{"formula": "TiTe", "sg": "P63/mmc", "xc": "r²SCAN+rVV10", "magnetic moment [μB/atom]": 0.0}
{"formula": "CaCuIn4", "sg": "Cmcm", "xc": "r²SCAN", "magnetic moment [μB/atom]": 0.0}
{"formula": "SrCu", "sg": "P6_3/mmc", "xc": "rev-vdW-DF2", "magnetic moment [μB/atom]": 0.0}
{"formula": "Li5GeP3", "sg": "C2/c", "xc": "r²SCAN", "magnetic moment [μB/atom]": 0.0}
{"formula": "Ag7Sn3", "sg": "P2_1/m", "xc": "r²SCAN+rVV10", "magnetic moment [μB/atom]": 0.0}
{"formula": "Eu2Ti2O7", "sg": "Fd-3m", "xc": "r²SCAN", "magnetic moment [μB/atom]": 1.1}
{"formula": "Sr4MnSn5O16", "sg": "C2/m", "xc": "r²SCANh", "remark": "the magnetic order is undecided", "magnetic moment [μB/atom]": 0.1}
{"formula": "Ag4Ta7VF48", "sg": "P1", "xc": "r²SCAN+D4", "remark": "the magnetic order is undecided", "magnetic moment [μB/atom]": 0.1}
{"formula": "Mg2PdCd2", "sg": "I4/mmm", "xc": "r²SCAN", "magnetic moment [μB/atom]": 0.0}
{"formula": "Pa3Ge", "sg": "Pm-3m", "xc": "r²SCAN", "magnetic moment [μB/atom]": 0.0}
{"formula": "CaO2", "sg": "I4/mmm", "xc": "HSE06", "magnetic moment [μB/atom]": 0.0}
{"formula": "Zn3Ru4O12", "sg": "Im-3", "xc": "r²SCAN", "magnetic moment [μB/atom]": 0.5}
{"formula": "YCu6O8", "sg": "Fm-3m", "xc": "r²SCAN", "magnetic moment [μB/atom]": 0.1}
{"formula": "DyNi4In6", "sg": "I-42m", "xc": "r²SCAN", "remark": "4f moments left out", "magnetic moment [μB/atom]": 0.0}
{"formula": "Ba3Fe2O6", "sg": "R-3c", "xc": "r²SCAN+U", "magnetic moment [μB/atom]": 0.0}
{"formula": "layered perovskite NaYTiO4", "sg": "Pbcm", "xc": "r²SCAN", "magnetic moment [μB/atom]": 0.0}
{"formula": "Y4PtCu3", "sg": "Pmm2", "xc": "r²SCAN", "magnetic moment [μB/atom]": 0.0}
{"formula": "cubic Ca2Si", "xc": "r²SCAN", "magnetic moment [μB/atom]": 0.0}
{"formula": "Ti2AlSi3", "sg": "Amm2", "xc": "r²SCAN", "magnetic moment [μB/atom]": 0.0}
{"formula": "Li3Cd3Sn", "sg": "P63/m", "xc": "r²SCAN", "magnetic moment [μB/atom]": 0.0}
{"formula": "Sr7CaBi16O48", "sg": "P-31m", "xc": "HSE06", "magnetic moment [μB/atom]": 0.0}
{"formula": "MgZr7Ta8C16", "sg": "P-1", "xc": "r²SCAN", "magnetic moment [μB/atom]": 0.0}
{"formula": "Bi2MgO4", "sg": "C2/m", "xc": "r²SCAN+rVV10", "magnetic moment [μB/atom]": 0.0}
{"formula": "Gd2ZnBi4", "sg": "P-4m2", "xc": "r²SCAN+rVV10", "magnetic moment [μB/atom]": 0.0}